Relaxed structures from a DFT study of N on O's site next to interstitial H in HfSiO4 (I41/amd)

They can include metastable forms and reference structures, such as a clean host or a free molecule. Learned potentials proposed many of the starting structures, and made any amorphous part.

A periodic cell (HHf30NO119Si30, charge +2), relaxed in HSE06:
181
Lattice="9.8859 3.2953 8.9375 3.2953 -9.8859 -8.9375 -3.2953 9.8859 -8.9375" pbc="T T T"
O -0.003 1.204 -15.968
O 1.204 -3.309 -14.473
O 1.211 0.001 -13.819
Hf 3.29 -0.029 -13.392
Si -0.023 3.285 -13.395
O 3.284 -2.097 -13.004
O 3.299 2.086 -13.003
O -0.021 2.087 -12.315
O 0.063 4.535 -12.345
Si 3.286 -3.316 -11.944
Si 3.313 3.321 -11.94
O 2.078 0.005 -11.513
O 4.5 -0.011 -11.504
O -2.115 6.581 -11.506
O 2.068 -3.311 -10.873
O 4.498 -3.303 -10.874
O 2.091 3.319 -10.87
O 4.514 3.314 -10.854
Si 3.323 -6.618 -10.448
Si 3.284 0.007 -10.43
Hf 0.013 3.272 -10.42
Hf 6.596 3.298 -10.435
O 6.617 -1.213 -10.005
O 0.008 1.209 -10.008
O 6.579 1.217 -10.024
O -0.019 5.381 -9.983
O 3.302 -7.821 -9.36
O 3.322 -5.395 -9.4
O 3.269 -1.207 -9.361
O 3.295 1.221 -9.358
O 3.253 5.388 -9.37
Hf 3.251 -3.299 -9.027
Hf 3.303 3.3 -8.953
Si 0.006 -0.007 -8.935
Si 6.59 0.013 -8.942
Si -0.014 6.586 -8.892
O 1.199 -3.26 -8.556
O 5.328 -3.172 -8.579
O 1.217 3.286 -8.541
O 5.381 3.317 -8.535
O 7.804 3.307 -8.53
O 1.219 -0.009 -7.857
O 5.38 0.002 -7.862
O 7.798 0.026 -7.86
O 5.368 -6.608 -7.846
O -1.23 6.579 -7.837
O 1.206 6.587 -7.842
Hf 3.267 -6.633 -7.487
Si 6.493 -3.125 -7.49
Hf 3.297 0.01 -7.452
Si 0.011 3.284 -7.456
Si 6.591 3.324 -7.457
Hf 3.288 6.593 -7.444
O 3.148 -4.547 -7.172
O 3.365 -2.095 -7.058
O 3.311 2.081 -7.041
O 9.882 2.077 -7.032
O 3.307 4.509 -7.048
O 0.016 2.071 -6.38
O 6.588 2.114 -6.378
O 0.012 4.495 -6.382
O 6.59 4.529 -6.372
O -0.008 8.658 -6.366
O 6.02 -4.356 -6.341
O 6.638 -2.028 -6.337
Si 3.341 -3.372 -6.112
Hf 6.593 -6.704 -5.955
Hf 0.013 -0.003 -5.957
Hf 6.592 0.077 -5.959
Si 3.312 3.297 -5.97
Si 9.882 3.287 -5.954
Hf -0.006 6.571 -5.95
Hf 6.585 6.594 -5.956
O 4.503 -6.576 -5.528
O 2.101 -0.03 -5.541
O 4.523 -0.017 -5.536
O 8.663 0.003 -5.54
O 2.083 6.586 -5.544
O 4.509 6.604 -5.548
O 8.667 6.593 -5.542
N 4.972 -3.854 -5.44
H 4.759 -4.723 -4.939
O 8.706 -3.34 -4.906
O 2.101 3.292 -4.894
O 4.517 3.299 -4.884
O 8.671 3.298 -4.877
O 2.086 9.882 -4.876
O 2.4 -3.312 -4.826
Si 3.309 -0.026 -4.459
Si 9.877 -0.007 -4.465
Hf 0.031 3.275 -4.486
Hf 6.592 3.33 -4.462
Si 3.296 6.592 -4.474
Hf 6.773 -3.173 -4.36
O 6.649 -5.363 -4.107
O 0.01 1.191 -4.066
O 6.587 1.248 -4.052
O 0 5.356 -4.07
O 6.597 -1.168 -4.021
O 6.58 5.401 -4.044
O 6.593 7.822 -4.044
O 9.895 -5.373 -3.399
O 3.357 -1.25 -3.383
O 9.855 -1.228 -3.397
O 3.296 1.192 -3.384
O 9.876 1.205 -3.389
O 3.303 5.381 -3.395
O 3.297 7.803 -3.392
Hf 9.949 -3.302 -2.956
Si 0.011 -0.015 -2.981
Si 6.584 0.06 -2.956
Hf 3.306 3.292 -2.991
Hf 9.878 3.286 -2.977
Si 6.586 6.609 -2.962
Hf 3.281 9.891 -2.978
Hf 3.215 -3.287 -2.828
O 5.367 -3.28 -2.64
O 11.991 -3.322 -2.578
O 1.233 3.256 -2.588
O 5.374 3.314 -2.559
O 7.799 3.305 -2.555
O 5.364 9.89 -2.581
O 7.812 -3.261 -2.527
O 1.225 -0.017 -1.907
O 5.371 0.036 -1.889
O 7.794 0.032 -1.883
O 5.376 6.599 -1.871
O 7.81 6.615 -1.899
Si 6.548 -3.28 -1.49
Hf 3.298 0.027 -1.474
Hf 9.867 0.005 -1.494
Si 6.585 3.307 -1.482
Hf 3.284 6.593 -1.521
Si 6.551 9.878 -1.482
O 9.889 -4.5 -1.086
O 9.908 -2.079 -1.077
O 3.317 2.098 -1.057
O 9.883 2.083 -1.081
O 3.258 4.527 -1.073
O 3.269 -2.084 -1.035
O 6.536 -2.068 -0.425
O 6.566 2.099 -0.397
O 6.589 4.517 -0.404
O 6.563 8.667 -0.409
O 6.585 11.091 -0.415
Si 9.877 -3.292 -0.003
Hf 6.584 0.011 0.015
Si 3.28 3.322 0.006
Hf 6.598 6.587 0.015
Hf 6.586 13.164 -0.002
O 2.077 0.002 0.419
O 4.501 -0.002 0.422
O 8.667 -0.006 0.435
O 8.676 6.581 0.411
O 4.468 6.507 0.513
O 8.661 -3.274 1.066
O 11.087 -3.316 1.071
O 8.681 3.278 1.081
O 4.47 3.387 1.122
Si 3.287 -0.03 1.489
Si 9.898 0.003 1.484
Hf 6.605 3.296 1.491
Hf 6.579 9.888 1.502
O 6.588 -1.211 1.904
O 6.575 1.217 1.911
O 6.631 5.372 1.907
O 6.594 7.799 1.904
O 9.947 -1.2 2.577
O 3.296 1.188 2.572
O 9.939 1.197 2.585
Si 6.588 -0.001 2.98
Si 6.644 6.586 2.97
O 5.374 3.31 3.386
O 7.808 3.283 3.391
O 7.818 0 4.045
O 7.83 6.597 4.061
Hf 9.862 -0.001 4.456
Si 6.593 3.298 4.465
O 9.912 2.061 4.884
O 6.584 2.083 5.537
O 8.681 3.283 7.027

A periodic cell (HHf30NO119Si30), relaxed in HSE06:
181
Lattice="9.8859 3.2953 8.9375 3.2953 -9.8859 -8.9375 -3.2953 9.8859 -8.9375" pbc="T T T"
O -0.003 1.213 -15.972
Si 0.001 0 -14.897
O 1.213 -3.296 -14.481
O 1.213 0.001 -13.82
Hf 3.294 0 -13.405
Si -0.006 3.294 -13.406
O 3.294 -2.081 -12.991
O 3.3 2.088 -12.995
O -0.002 2.081 -12.331
O -0.004 4.508 -12.331
Si 3.296 -3.296 -11.918
Hf 0.001 -0.003 -11.919
Si 3.296 3.299 -11.917
O 2.083 0.002 -11.504
O 4.506 -0.002 -11.502
O -2.09 6.592 -11.503
O 2.08 -3.302 -10.845
O 4.507 -3.295 -10.84
O 2.085 3.293 -10.841
O 4.513 3.302 -10.845
Si 3.297 -6.591 -10.428
Si 3.294 0 -10.427
Hf 0.003 3.296 -10.428
Hf 6.596 3.292 -10.422
O 6.592 -1.216 -10.011
O 0.002 1.211 -10.016
O 6.589 1.209 -10.013
O -0.002 5.381 -10.014
O 3.292 -7.804 -9.351
O 3.297 -5.379 -9.351
O 3.293 -1.213 -9.353
O 3.297 1.213 -9.352
O 3.281 5.379 -9.343
Hf 3.295 -3.296 -8.939
Si 0.005 -0.003 -8.942
Si 6.59 -0.002 -8.937
Hf 3.299 3.296 -8.938
Si -0.002 6.592 -8.937
O 1.21 -3.295 -8.526
O 5.379 -3.288 -8.529
O 1.222 3.291 -8.528
O 5.38 3.295 -8.524
O 7.805 3.295 -8.524
O 5.376 -6.603 -7.864
O 1.216 -0.001 -7.864
O 5.377 0.002 -7.862
O 7.802 -0.002 -7.861
O -1.214 6.592 -7.861
O 1.21 6.596 -7.86
Hf 3.29 -6.592 -7.451
Si 0.01 3.297 -7.452
Si 6.584 -3.298 -7.439
Hf 3.297 0 -7.449
Si 6.592 3.297 -7.448
Hf 3.291 6.591 -7.443
O 3.287 -4.509 -7.036
O 3.286 -2.083 -7.036
O 3.3 2.082 -7.035
O 9.887 2.083 -7.034
O 3.299 4.507 -7.033
O 6.533 -4.518 -6.377
O 6.565 -2.079 -6.368
O 0.008 2.082 -6.379
O 6.593 2.083 -6.373
O 0.02 4.511 -6.379
O 6.592 4.509 -6.373
O -0.002 8.674 -6.37
Hf 6.574 -6.59 -5.958
Si 3.273 -3.296 -5.962
Hf 0.007 0 -5.962
Hf 6.59 0.002 -5.962
Si 3.302 3.294 -5.959
Hf -0.001 6.589 -5.958
Hf 6.587 6.592 -5.959
O 4.501 -6.595 -5.546
O 2.085 0 -5.545
O 4.509 -0.001 -5.543
O 8.672 -0.005 -5.549
O 2.083 6.592 -5.543
O 4.506 6.589 -5.542
O 8.668 6.592 -5.545
H 8.538 -4.501 -4.936
N 8.657 -3.486 -4.898
O 2.063 -3.297 -4.886
O 4.476 -3.291 -4.877
O 2.092 3.293 -4.881
O 4.514 3.295 -4.884
O 8.675 3.293 -4.883
O 2.079 9.882 -4.881
Si 3.296 0 -4.468
Si 9.884 -0.006 -4.472
Hf 0.014 3.297 -4.467
Hf 6.593 3.297 -4.471
Si 3.294 6.587 -4.466
Hf 6.537 -3.263 -4.447
O 6.577 -5.37 -4.051
O 6.592 -1.203 -4.05
O 0.002 1.211 -4.057
O 6.593 1.217 -4.056
O 0.01 5.38 -4.057
O 6.589 5.378 -4.054
O 6.585 7.804 -4.055
O 9.933 -5.403 -3.377
O 3.291 -1.212 -3.392
O 9.866 -1.228 -3.409
O 3.297 1.212 -3.392
O 9.885 1.204 -3.394
O 3.295 5.375 -3.39
O 3.294 7.799 -3.39
Hf 3.278 -3.295 -2.976
Hf 9.883 -3.304 -2.978
Si 0.003 0 -2.98
Si 6.591 0.011 -2.975
Hf 3.299 3.294 -2.978
Si 6.587 6.591 -2.98
Hf 3.292 9.876 -2.976
O 5.36 -3.283 -2.55
O 11.976 -3.295 -2.569
O 1.22 3.293 -2.56
O 5.38 3.291 -2.569
O 7.806 3.291 -2.568
O 5.372 9.887 -2.565
O 7.791 -3.287 -2.541
O 1.215 0.004 -1.903
O 5.377 0.004 -1.902
O 7.802 0.004 -1.899
O 5.376 6.59 -1.901
O 7.803 6.592 -1.906
Si 6.579 -3.291 -1.477
Hf 3.295 0.001 -1.488
Hf 9.884 -0.004 -1.49
Si 6.592 3.292 -1.494
Hf 3.295 6.587 -1.482
Si 6.584 9.888 -1.49
O 9.882 -4.51 -1.072
O 3.285 -2.08 -1.073
O 9.882 -2.079 -1.071
O 3.305 2.082 -1.072
O 9.891 2.08 -1.08
O 3.299 4.507 -1.071
O 6.578 -2.079 -0.401
O 6.59 2.083 -0.413
O 6.588 4.506 -0.425
O 6.586 8.675 -0.417
O 6.589 11.099 -0.413
Si 9.881 -3.295 0
Hf 0.002 0.001 0
Hf 6.588 0 0.005
Si 3.299 3.294 0.005
Hf 6.6 6.591 -0.008
O 2.082 0.003 0.416
O 4.507 0 0.415
O 8.67 0.005 0.414
O 4.513 6.583 0.433
O 8.688 6.603 0.402
O 8.669 -3.296 1.077
O 11.094 -3.295 1.076
O 4.509 3.303 1.086
O 8.679 3.287 1.07
Si 3.294 0 1.491
Si 9.884 0.001 1.488
Hf 6.601 3.301 1.479
Hf 6.592 9.888 1.486
O 6.59 -1.209 1.906
O 6.579 1.219 1.91
O 6.687 5.378 1.864
O 6.613 7.813 1.893
O 9.879 -1.213 2.563
O 3.298 1.214 2.567
O 9.885 1.213 2.564
Si 6.586 0.002 2.981
Si 6.649 6.589 2.95
O 7.811 3.275 3.388
O 5.385 3.352 3.411
O 7.848 6.626 4.039
O 7.798 -0.001 4.055
Hf 9.876 0.001 4.468
Si 6.614 3.276 4.475
O 9.888 2.082 4.883
O 6.588 2.064 5.542
O 8.679 3.286 7.038

A periodic cell (HHf30NO119Si30, charge +2), relaxed in DD-r2SCAN (26.9% exact exchange):
181
Lattice="9.8282 3.2761 8.9057 3.2761 -9.8282 -8.9057 -3.2761 9.8282 -8.9057" pbc="T T T"
O -0.003 1.199 -15.907
O 1.199 -3.289 -14.416
O 1.207 0.004 -13.773
Hf 3.272 -0.026 -13.344
Si -0.023 3.265 -13.347
O 3.265 -2.081 -12.953
O 3.28 2.076 -12.953
O -0.022 2.075 -12.273
O 0.064 4.513 -12.309
Si 3.267 -3.294 -11.9
Si 3.293 3.303 -11.896
O 2.065 0.008 -11.467
O 4.477 -0.009 -11.458
O -2.101 6.543 -11.457
O 2.054 -3.291 -10.837
O 4.473 -3.281 -10.838
O 2.076 3.301 -10.835
O 4.489 3.297 -10.819
Si 3.304 -6.578 -10.41
Si 3.266 0.008 -10.392
Hf 0.013 3.255 -10.381
Hf 6.558 3.279 -10.397
O 6.58 -1.208 -9.963
O 0.007 1.205 -9.967
O 6.542 1.212 -9.983
O -0.017 5.349 -9.944
O 3.303 -5.36 -9.369
O 3.284 -7.776 -9.329
O 3.25 -1.201 -9.331
O 3.277 1.217 -9.328
O 3.235 5.356 -9.34
Hf 3.232 -3.279 -8.993
Si 0.006 -0.006 -8.902
Si 6.552 0.014 -8.909
Hf 3.284 3.283 -8.92
Si -0.014 6.549 -8.86
O 1.193 -3.239 -8.522
O 5.295 -3.155 -8.541
O 1.211 3.269 -8.505
O 5.348 3.298 -8.5
O 7.761 3.289 -8.495
O 5.335 -6.566 -7.821
O 1.213 -0.007 -7.833
O 5.347 0.001 -7.838
O 7.754 0.026 -7.834
O -1.224 6.542 -7.814
O 1.2 6.55 -7.818
Hf 3.248 -6.594 -7.459
Si 6.454 -3.113 -7.459
Hf 3.277 0.012 -7.425
Si 0.01 3.267 -7.428
Si 6.552 3.306 -7.43
Hf 3.269 6.556 -7.417
O 3.125 -4.521 -7.14
O 3.34 -2.08 -7.025
O 3.291 2.069 -7.012
O 9.824 2.064 -7.002
O 3.287 4.486 -7.017
O 0.014 2.059 -6.36
O 6.55 2.101 -6.359
O 0.012 4.472 -6.362
O 6.551 4.505 -6.352
O 5.976 -4.333 -6.314
O 6.599 -2.018 -6.314
O -0.007 8.609 -6.346
Si 3.307 -3.351 -6.087
Hf 6.553 -6.656 -5.934
Hf 0.012 -0.002 -5.935
Hf 6.554 0.076 -5.937
Si 3.292 3.279 -5.948
Si 9.825 3.269 -5.932
Hf -0.006 6.535 -5.928
Hf 6.545 6.558 -5.934
O 4.477 -6.54 -5.505
O 2.086 -0.028 -5.516
O 4.498 -0.014 -5.513
O 8.611 0.003 -5.516
O 2.068 6.55 -5.519
O 4.484 6.567 -5.524
O 8.614 6.555 -5.518
N 4.93 -3.827 -5.413
H 4.724 -4.685 -4.906
O 8.653 -3.323 -4.892
O 2.087 3.273 -4.879
O 4.492 3.28 -4.87
O 8.619 3.28 -4.863
O 2.074 9.826 -4.862
O 2.363 -3.293 -4.811
Hf 0.03 3.257 -4.468
Si 3.277 6.555 -4.457
Si 3.29 -0.025 -4.443
Si 9.819 -0.006 -4.448
Hf 6.554 3.312 -4.446
Hf 6.731 -3.154 -4.343
O 6.607 -5.326 -4.086
O 0.001 5.324 -4.05
O 6.557 -1.16 -4.002
O 0.009 1.187 -4.046
O 6.548 1.244 -4.034
O 6.541 5.369 -4.024
O 6.555 7.779 -4.025
O 9.837 -5.339 -3.389
O 3.34 -1.246 -3.379
O 9.796 -1.222 -3.388
O 3.277 1.186 -3.375
O 9.819 1.2 -3.381
O 3.284 5.348 -3.386
O 3.278 7.76 -3.383
Si 0.011 -0.013 -2.97
Hf 3.287 3.273 -2.98
Hf 9.821 3.268 -2.965
Si 6.547 6.572 -2.95
Hf 3.265 9.835 -2.968
Hf 9.89 -3.282 -2.944
Si 6.545 0.062 -2.945
Hf 3.197 -3.267 -2.819
O 5.335 -3.261 -2.626
O 11.92 -3.301 -2.563
O 1.227 3.237 -2.574
O 5.332 9.834 -2.568
O 7.769 -3.24 -2.514
O 5.342 3.296 -2.545
O 7.756 3.286 -2.541
O 1.22 -0.017 -1.903
O 5.337 0.037 -1.886
O 7.75 0.034 -1.88
O 5.343 6.562 -1.866
O 7.766 6.58 -1.896
Si 6.511 -3.26 -1.484
Hf 3.279 0.028 -1.467
Hf 9.809 0.007 -1.488
Si 6.547 3.289 -1.476
Hf 3.264 6.555 -1.514
Si 6.511 9.821 -1.475
O 9.83 -4.475 -1.077
O 9.85 -2.063 -1.069
O 9.826 2.071 -1.073
O 3.238 4.503 -1.066
O 3.251 -2.069 -1.028
O 3.298 2.086 -1.048
O 6.498 -2.053 -0.427
O 6.526 2.086 -0.399
O 6.551 4.494 -0.406
O 6.522 8.616 -0.409
O 6.546 11.028 -0.415
Si 9.819 -3.272 -0.003
Hf 6.545 0.012 0.016
Si 3.262 3.305 0.007
Hf 6.557 6.55 0.017
Hf 6.548 13.088 -0.001
O 2.063 0.004 0.422
O 4.476 -0.001 0.425
O 8.614 -0.004 0.438
O 8.624 6.546 0.415
O 4.443 6.463 0.52
O 8.608 -3.253 1.059
O 11.024 -3.296 1.063
O 8.628 3.259 1.074
O 4.446 3.374 1.115
Si 3.268 -0.026 1.486
Si 9.84 0.004 1.479
Hf 6.565 3.278 1.486
Hf 6.541 9.83 1.497
O 6.55 -1.204 1.901
O 6.537 1.213 1.909
O 6.596 5.34 1.905
O 6.554 7.756 1.903
O 9.891 -1.194 2.563
O 3.278 1.187 2.559
O 9.883 1.193 2.571
Si 6.552 0 2.971
Si 6.606 6.548 2.961
O 5.341 3.295 3.379
O 7.763 3.264 3.384
O 7.777 0.001 4.026
O 7.785 6.561 4.045
Hf 9.816 0.001 4.44
Si 6.555 3.28 4.45
O 9.855 2.049 4.871
O 6.545 2.071 5.514
O 8.629 3.265 6.999

A periodic cell (HHf30NO119Si30), relaxed in DD-r2SCAN (26.9% exact exchange):
181
Lattice="9.8282 3.2761 8.9057 3.2761 -9.8282 -8.9057 -3.2761 9.8282 -8.9057" pbc="T T T"
O -0.003 1.208 -15.91
Si 0.001 0.001 -14.843
O 1.208 -3.276 -14.425
O 1.208 0.001 -13.775
Hf 3.275 0 -13.357
Si -0.006 3.275 -13.358
O 3.274 -2.067 -12.941
O 3.281 2.074 -12.945
O -0.002 2.068 -12.291
O -0.003 4.483 -12.29
Si 3.277 -3.276 -11.875
Hf 0.001 -0.003 -11.876
Si 3.277 3.28 -11.874
O 2.069 0.003 -11.459
O 4.482 -0.002 -11.457
O -2.077 6.553 -11.458
O 2.067 -3.283 -10.81
O 4.483 -3.276 -10.805
O 2.071 3.274 -10.806
O 4.488 3.283 -10.81
Si 3.277 -6.553 -10.391
Si 3.275 0 -10.389
Hf 0.003 3.277 -10.39
Hf 6.558 3.273 -10.385
O 6.553 -1.211 -9.971
O 0.002 1.205 -9.976
O 6.551 1.204 -9.973
O -0.001 5.348 -9.974
O 3.272 -7.76 -9.322
O 3.278 -5.346 -9.321
O 3.274 -1.208 -9.323
O 3.278 1.208 -9.323
O 3.262 5.346 -9.314
Hf 3.276 -3.277 -8.907
Si 0.005 -0.003 -8.91
Si 6.551 -0.002 -8.905
Hf 3.28 3.277 -8.906
Si -0.002 6.554 -8.905
O 1.205 -3.276 -8.491
O 5.346 -3.269 -8.494
O 1.217 3.272 -8.493
O 5.347 3.276 -8.489
O 7.761 3.275 -8.489
O 5.343 -6.566 -7.839
O 1.211 -0.001 -7.84
O 5.344 0.002 -7.838
O 7.758 -0.002 -7.837
O -1.208 6.553 -7.837
O 1.205 6.558 -7.836
Hf 3.271 -6.553 -7.424
Si 6.545 -3.278 -7.412
Hf 3.278 0 -7.422
Si 0.01 3.278 -7.425
Si 6.554 3.277 -7.421
Hf 3.272 6.553 -7.416
O 3.268 -4.484 -7.007
O 3.267 -2.069 -7.007
O 3.281 2.068 -7.005
O 9.83 2.07 -7.005
O 3.28 4.483 -7.003
O 6.494 -4.494 -6.358
O 0.008 2.068 -6.36
O 6.554 2.07 -6.354
O 0.021 4.486 -6.36
O 6.554 4.484 -6.354
O -0.002 8.622 -6.351
O 6.524 -2.065 -6.349
Hf 6.536 -6.552 -5.937
Si 3.254 -3.276 -5.94
Hf 0.007 0 -5.94
Hf 6.552 0.002 -5.94
Si 3.283 3.275 -5.937
Hf 0 6.551 -5.937
Hf 6.549 6.554 -5.938
O 4.476 -6.557 -5.522
O 2.072 0 -5.521
O 4.485 -0.001 -5.519
O 8.62 -0.005 -5.525
O 2.069 6.553 -5.519
O 4.482 6.55 -5.518
O 8.616 6.553 -5.52
H 8.483 -4.469 -4.922
N 8.605 -3.46 -4.885
O 2.049 -3.278 -4.872
O 4.451 -3.272 -4.863
O 2.079 3.273 -4.867
O 4.49 3.275 -4.87
O 8.623 3.275 -4.869
O 2.065 9.824 -4.867
Si 3.277 0 -4.451
Si 9.826 -0.005 -4.456
Hf 0.015 3.278 -4.45
Hf 6.555 3.278 -4.454
Hf 6.498 -3.244 -4.431
Si 3.275 6.549 -4.45
O 6.539 -5.337 -4.032
O 6.553 -1.197 -4.031
O 0.002 1.206 -4.038
O 6.555 1.212 -4.037
O 0.01 5.347 -4.038
O 6.551 5.345 -4.035
O 6.546 7.76 -4.036
O 9.876 -5.37 -3.369
O 3.272 -1.207 -3.383
O 9.809 -1.222 -3.4
O 3.278 1.207 -3.384
O 9.828 1.2 -3.385
O 3.276 5.342 -3.382
O 3.275 7.755 -3.381
Hf 3.259 -3.275 -2.965
Hf 9.825 -3.284 -2.968
Si 0.003 0 -2.969
Si 6.553 0.011 -2.964
Hf 3.281 3.275 -2.967
Si 6.549 6.553 -2.969
Hf 3.272 9.818 -2.965
O 11.904 -3.276 -2.555
O 5.347 3.272 -2.556
O 7.762 3.272 -2.554
O 5.339 9.83 -2.552
O 5.328 -3.263 -2.537
O 7.748 -3.268 -2.527
O 1.215 3.274 -2.546
O 1.21 0.004 -1.9
O 5.344 0.004 -1.899
O 7.758 0.005 -1.896
O 5.344 6.552 -1.898
O 7.759 6.553 -1.903
Si 6.541 -3.272 -1.471
Hf 3.276 0.001 -1.482
Hf 9.826 -0.004 -1.485
Si 6.553 3.273 -1.488
Hf 3.276 6.549 -1.477
Si 6.546 9.83 -1.484
O 9.825 -4.486 -1.064
O 3.266 -2.066 -1.065
O 9.825 -2.065 -1.063
O 3.286 2.069 -1.064
O 9.834 2.066 -1.072
O 3.28 4.482 -1.063
O 6.539 -2.065 -0.404
O 6.552 2.07 -0.415
O 6.55 4.482 -0.427
O 6.548 8.623 -0.42
O 6.551 11.037 -0.416
Si 9.824 -3.276 0
Hf 0.002 0.001 0
Hf 6.55 0 0.005
Si 3.28 3.275 0.005
Hf 6.561 6.553 -0.008
O 2.068 0.004 0.419
O 4.482 -0.001 0.418
O 8.618 0.005 0.417
O 4.489 6.544 0.436
O 8.636 6.565 0.404
O 8.617 -3.277 1.069
O 11.032 -3.276 1.068
O 4.485 3.284 1.079
O 8.626 3.268 1.062
Si 3.275 0 1.486
Si 9.826 0.001 1.483
Hf 6.562 3.281 1.475
Hf 6.553 9.831 1.481
O 6.552 -1.204 1.903
O 6.541 1.214 1.908
O 6.649 5.346 1.863
O 6.577 7.77 1.89
O 9.821 -1.207 2.55
O 3.279 1.208 2.554
O 9.827 1.208 2.552
Si 6.612 6.552 2.94
Si 6.547 0.001 2.971
O 5.351 3.331 3.403
O 7.767 3.256 3.38
O 7.754 -0.001 4.037
O 7.805 6.588 4.021
Hf 9.818 0.001 4.452
Si 6.575 3.256 4.459
O 9.83 2.069 4.87
O 6.55 2.05 5.519
O 8.627 3.267 7.009

A periodic cell (HHf30NO119Si30, charge +2), relaxed in r2SCAN:
181
Lattice="9.8719 3.2906 8.956 3.2906 -9.8719 -8.956 -3.2906 9.8719 -8.956" pbc="T T T"
O -0.004 1.207 -15.998
O 1.206 -3.303 -14.5
O 1.214 0.004 -13.848
Hf 3.287 -0.026 -13.419
Si -0.025 3.279 -13.422
O 3.28 -2.088 -13.028
O 3.295 2.081 -13.028
O 0.062 4.534 -12.375
O -0.023 2.081 -12.34
Si 3.281 -3.309 -11.967
Si 3.308 3.316 -11.962
O 2.072 0.008 -11.534
O 4.498 -0.009 -11.525
O -2.108 6.573 -11.522
O 2.062 -3.305 -10.896
O 4.495 -3.295 -10.897
O 2.084 3.314 -10.893
O 4.512 3.309 -10.876
Si 3.318 -6.607 -10.468
Si 3.28 0.008 -10.451
Hf 6.587 3.294 -10.456
Hf 0.013 3.269 -10.44
O 6.609 -1.215 -10.022
O 0.007 1.213 -10.025
O 6.57 1.22 -10.041
O -0.017 5.371 -10.003
O 3.297 -7.812 -9.379
O 3.318 -5.381 -9.42
O 3.265 -1.208 -9.381
O 3.291 1.224 -9.378
O 3.25 5.378 -9.39
Hf 3.247 -3.294 -9.044
Si 0.006 -0.006 -8.952
Si 6.581 0.014 -8.96
Hf 3.299 3.297 -8.97
Si -0.014 6.579 -8.911
O 1.2 -3.254 -8.572
O 5.318 -3.169 -8.592
O 1.219 3.284 -8.555
O 5.369 3.313 -8.549
O 7.797 3.304 -8.545
O 5.356 -6.596 -7.864
O 1.221 -0.007 -7.875
O 5.368 0.002 -7.88
O 7.79 0.027 -7.877
O -1.232 6.572 -7.856
O 1.207 6.58 -7.861
Hf 3.262 -6.623 -7.501
Si 6.485 -3.124 -7.503
Hf 3.292 0.013 -7.467
Si 0.01 3.282 -7.47
Si 6.581 3.32 -7.472
Hf 3.283 6.585 -7.459
O 3.138 -4.543 -7.181
O 3.353 -2.085 -7.067
O 3.306 2.076 -7.053
O 3.302 4.509 -7.059
O 9.868 2.071 -7.043
O 6.017 -4.36 -6.353
O 6.629 -2.023 -6.35
O 0.015 2.067 -6.394
O 6.579 2.108 -6.393
O 0.012 4.495 -6.396
O 6.58 4.527 -6.386
O -0.007 8.645 -6.38
Si 3.319 -3.364 -6.122
Hf 6.583 -6.686 -5.967
Hf 0.013 -0.001 -5.968
Hf 6.583 0.076 -5.971
Si 3.307 3.294 -5.981
Si 9.869 3.284 -5.965
Hf -0.006 6.564 -5.962
Hf 6.574 6.586 -5.968
O 2.076 6.579 -5.553
O 4.506 6.596 -5.557
O 8.649 6.583 -5.551
O 4.498 -6.571 -5.537
O 2.093 -0.027 -5.549
O 4.519 -0.013 -5.546
O 8.648 0.004 -5.549
N 4.947 -3.838 -5.431
H 4.743 -4.715 -4.938
O 8.69 -3.337 -4.919
O 2.094 3.288 -4.905
O 4.514 3.295 -4.896
O 8.655 3.294 -4.888
O 2.081 9.869 -4.888
O 2.368 -3.306 -4.837
Si 3.305 -0.024 -4.468
Si 9.864 -0.006 -4.473
Hf 0.031 3.272 -4.493
Hf 6.583 3.326 -4.47
Si 3.291 6.584 -4.482
Hf 6.762 -3.171 -4.37
O 6.64 -5.35 -4.109
O 0.009 1.195 -4.071
O 6.578 1.251 -4.058
O 0.001 5.346 -4.075
O 6.585 -1.169 -4.027
O 6.57 5.39 -4.049
O 6.585 7.815 -4.05
O 9.881 -5.36 -3.406
O 3.354 -1.254 -3.396
O 9.841 -1.23 -3.406
O 3.292 1.194 -3.392
O 9.863 1.208 -3.398
O 3.298 5.37 -3.404
O 3.293 7.797 -3.4
Hf 9.933 -3.296 -2.961
Si 0.011 -0.013 -2.987
Si 6.574 0.061 -2.961
Hf 3.301 3.288 -2.997
Hf 9.865 3.283 -2.982
Si 6.576 6.601 -2.967
Hf 3.279 9.878 -2.985
Hf 3.211 -3.281 -2.836
O 5.355 -3.277 -2.641
O 11.97 -3.315 -2.579
O 1.234 3.252 -2.59
O 5.363 3.31 -2.562
O 7.792 3.3 -2.557
O 5.354 9.878 -2.584
O 7.805 -3.255 -2.531
O 1.228 -0.016 -1.912
O 5.359 0.037 -1.895
O 7.787 0.033 -1.889
O 5.365 6.591 -1.876
O 7.803 6.608 -1.905
Si 6.54 -3.275 -1.493
Hf 3.293 0.029 -1.476
Hf 9.853 0.007 -1.497
Si 6.575 3.303 -1.485
Hf 3.278 6.585 -1.522
Si 6.54 9.865 -1.484
O 9.873 -4.497 -1.085
O 9.893 -2.07 -1.077
O 3.313 2.093 -1.055
O 9.869 2.078 -1.081
O 3.252 4.525 -1.074
O 3.266 -2.076 -1.036
O 6.527 -2.061 -0.428
O 6.555 2.093 -0.398
O 6.58 4.516 -0.407
O 6.551 8.652 -0.41
O 6.575 11.08 -0.416
Si 9.862 -3.287 -0.003
Hf 6.574 0.012 0.015
Si 3.275 3.32 0.007
Hf 6.587 6.579 0.017
Hf 6.577 13.147 -0.001
O 2.07 0.004 0.423
O 4.498 -0.001 0.425
O 8.65 -0.004 0.439
O 8.66 6.575 0.415
O 4.468 6.494 0.519
O 8.644 -3.267 1.066
O 11.075 -3.311 1.071
O 8.665 3.273 1.082
O 4.467 3.39 1.124
Si 3.283 -0.026 1.494
Si 9.884 0.004 1.487
Hf 6.595 3.293 1.495
Hf 6.57 9.875 1.506
O 6.579 -1.211 1.91
O 6.565 1.221 1.918
O 6.627 5.362 1.913
O 6.585 7.793 1.912
O 9.935 -1.202 2.579
O 3.293 1.194 2.576
O 9.927 1.201 2.587
Si 6.581 0 2.987
Si 6.636 6.577 2.977
O 5.363 3.31 3.396
O 7.801 3.278 3.401
O 7.814 0.001 4.051
O 7.822 6.59 4.07
Hf 9.858 0.001 4.464
Si 6.584 3.295 4.475
O 9.9 2.056 4.897
O 6.575 2.078 5.546
O 8.665 3.279 7.04
